Simulation summary

Task: estimate the ωB97M-V/SMD//B3LYP-D4 result for the aqueous cleavage of the Si-N bond of Si(NH2)(OH)2-NH2 (a cluster model of silicon nitride) by water (helped by H3PO4) (3 further explicit waters, etchant at 1 mol/L, associative path) (remark: this method missed its lab check).
Answer: E_el(INT3, adduct) − E_el(separated reactants) -150.8 kJ mol⁻¹, electronic energy of the fourth transition structure (breaking of the Si–N bond) measured from the reactants at infinite separation -106.9 kJ mol⁻¹ and relative electronic energy of the product complex (separated reactants set to zero) -136.9 kJ mol⁻¹

Task: estimate the ωB97M-V/SMD//B3LYP-D4 result for Si–N bond cleavage by HF at Si(NH2)2-NH in the Si(NH2)2NH(SiH2NH)3 ring (silicon nitride cluster model) in aqueous solution (with 3 extra explicit water molecules and 1 M etchant, via an associative route) (remark: this method missed its lab check).
Answer: E_el(INT3, adduct) − E_el(separated reactants) -69.2 kJ mol⁻¹, electronic energy of the fourth transition structure (breaking of the Si–N bond) measured from the reactants at infinite separation -64.0 kJ mol⁻¹ and relative electronic energy of the product complex (separated reactants set to zero) -148.5 kJ mol⁻¹

Q: What does ωB97M-V/SMD//B3LYP-D4 give for the breaking of the Si-N bond of the SiN_x model cluster Si(NH2)2F-NHSiH3 by the HF/H3O⁺ pair in water (associative reaction path, 1 M etchant as a preformed complex, 3 added explicit waters) (remark: this method missed its lab check)?
A: The E_el(INT3, adduct) − E_el(separated reactants) is -189.1 kJ mol⁻¹, the electronic energy of the fourth transition state relative to the separated reactants (2 H transfers) is -178.0 kJ/mol, the ΔE(INT4, adduct) vs. separated reactants is -240.2 kJ mol⁻¹, the electronic energy of TS5 (Si–N bond cleavage) relative to the separated reactants is -199.2 kJ mol⁻¹ and the relative electronic energy of the product complex (separated reactants set to zero) is -254.8 kJ mol⁻¹.

Task: estimate the ωB97M-V/SMD//B3LYP-D4 result for the Si-N cleavage reaction in the SiN_x wet etch by aqueous HF (model cluster Si(NH2)2F-NHSiH3) (with 3 extra explicit water molecules and 1 M etchant, via an associative route) (remark: this method missed its lab check).
Answer: E_el(INT3, adduct) − E_el(separated reactants) -160.0 kJ mol⁻¹, ΔE_elec(separated reactants → TS4, H transfer) -118.9 kJ mol⁻¹, ΔE(INT4, adduct) vs. separated reactants -121.0 kJ mol⁻¹, electronic energy of the fifth transition state relative to the separated reactants (H transfer) -105.6 kJ/mol, ΔE_elec(separated reactants → adduct IM5) -126.8 kJ mol⁻¹ and electronic energy of the sixth transition state relative to the separated reactants (Si-N breaks) -104.3 kJ/mol

Task: estimate the ωB97M-V/SMD//B3LYP-D4 result for the cleavage of the Si–O bond by aqueous HF2⁻ in the Si(OH)F2-OSiH3 cluster model of SiO2 (with 4 extra explicit water molecules and 1 M etchant, via an associative route) (remark: this method missed its lab check).
Answer: E_el(INT3, adduct) − E_el(separated reactants) -79.3 kJ mol⁻¹, electronic energy of the fourth transition structure (breaking of the Si–O bond) measured from the reactants at infinite separation -69.4 kJ mol⁻¹ and relative electronic energy of the product complex (separated reactants set to zero) -88.4 kJ mol⁻¹

Task: estimate the ωB97M-V/SMD//B3LYP-D4 result for hydrolytic Si–N scission mediated by aqueous NH3 in a Si(NH2)3-N(SiH3)2 cluster representing silicon nitride (with 3 extra explicit water molecules and 1 M etchant, via an associative route) (remark: this method missed its lab check).
Answer: E_el(INT3, adduct) − E_el(separated reactants) -31.8 kJ mol⁻¹, ΔE_elec(separated reactants → TS4, H transfer) -4.5 kJ mol⁻¹, ΔE(INT4, adduct) vs. separated reactants -22.3 kJ mol⁻¹, electronic energy of TS5 (Si–N bond cleavage) relative to the separated reactants -18.8 kJ mol⁻¹ and relative electronic energy of the product complex (separated reactants set to zero) -89.1 kJ mol⁻¹

Task: estimate the ωB97M-V/SMD//B3LYP-D4 result for the aqueous cleavage of the Si-N bond of Si(NHSiH3)3-NH2 (a cluster model of silicon nitride) by NH2O⁻ (3 further explicit waters, etchant at 1 mol/L, associative path) (remark: this method missed its lab check).
Answer: E_el(INT3, adduct) − E_el(separated reactants) -51.5 kJ mol⁻¹, electronic energy of the fourth transition structure (breaking of the Si–N bond) measured from the reactants at infinite separation -39.5 kJ mol⁻¹ and relative electronic energy of the product complex (separated reactants set to zero) -110.0 kJ mol⁻¹

Q: What does ωB97M-V/SMD//B3LYP-D4 give for hydrolytic Si–N scission mediated by aqueous HF in a Si(NH2)3-NHSiH3 cluster representing silicon nitride (with 3 extra explicit water molecules and 1 M etchant, via an associative route) (remark: this method missed its lab check)?
A: The E_el(INT3, adduct) − E_el(separated reactants) is -109.0 kJ mol⁻¹, the electronic energy of the fourth transition structure (breaking of the Si–N bond) measured from the reactants at infinite separation is -83.5 kJ mol⁻¹ and the relative electronic energy of the product complex (separated reactants set to zero) is -166.7 kJ mol⁻¹.

Task: estimate the ωB97M-V/SMD//B3LYP-D4 result for aqueous-phase scission of the germanium–oxygen bond in GeCl3-OGeH3 (a molecular model for GeO2) by H2O2 (whose oxygen–oxygen bond stays intact) (with 3 extra explicit water molecules and 1 M etchant, via an associative route) (remark: this method missed its lab check).
Answer: E_el(INT3, adduct) − E_el(separated reactants) -35.8 kJ mol⁻¹, electronic energy of the fourth transition state relative to the separated reactants (Ge-O forms) -26.5 kJ/mol, ΔE(INT4, adduct) vs. separated reactants -37.1 kJ mol⁻¹, electronic energy of the fifth transition state relative to the separated reactants (H transfer) -9.2 kJ/mol, ΔE_elec(separated reactants → adduct IM5) -14.8 kJ mol⁻¹ and electronic energy of the sixth transition state relative to the separated reactants (H transfer) -14.9 kJ/mol

Q: What does ωB97M-V/SMD//B3LYP-D4 give for the aqueous cleavage of the Si-O bond of Si(OSiH3)F2-OSiH3 (a cluster model of SiO2) by water (helped by acetic acid) (3 further explicit waters, etchant at 1 mol/L, associative path) (remark: this method missed its lab check)?
A: The E_el(INT3, adduct) − E_el(separated reactants) is -29.7 kJ mol⁻¹, the electronic energy of the fourth transition structure (breaking of the Si–O bond) measured from the reactants at infinite separation is -23.4 kJ mol⁻¹ and the relative electronic energy of the product complex (separated reactants set to zero) is -32.0 kJ mol⁻¹.

Task: estimate the ωB97M-V/SMD//B3LYP-D4 result for the aqueous cleavage of the Si-O bond of Si(OSiH3)(OH)2-OSiH3 (a cluster model of SiO2) by NH3 (3 further explicit waters, etchant at 1 mol/L, associative path) (remark: this method missed its lab check).
Answer: E_el(INT3, adduct) − E_el(separated reactants) 13.4 kJ mol⁻¹, electronic energy of the fourth transition structure (breaking of the Si–O bond) measured from the reactants at infinite separation 16.4 kJ mol⁻¹ and relative electronic energy of the product complex (separated reactants set to zero) -27.9 kJ mol⁻¹

Q: What does ωB97M-V/SMD//B3LYP-D4 give for H3O⁺-assisted hydrolysis of SiF3–OSiH3 (a cluster mimicking SiO2) at the Si–O bond in water (with 3 extra explicit water molecules and 1 M etchant, via an associative route) (remark: this method missed its lab check; probably too high, as the hydronium must stay beside the bond)?
A: The E_el(INT3, adduct) − E_el(separated reactants) is -10.4 kJ mol⁻¹, the electronic energy of the fourth transition structure (breaking of the Si–O bond) measured from the reactants at infinite separation is -2.1 kJ mol⁻¹ and the relative electronic energy of the product complex (separated reactants set to zero) is -8.5 kJ mol⁻¹.